{"compound": "tetragonal Mg2LaZn4", "space_group": "I4/mmm", "system": "neutral lanthanum interstitial (La_i), 28-atom cell, from the pure elements", "method": "r²SCAN+rVV10", "formation energy E_f [eV]": 5.15}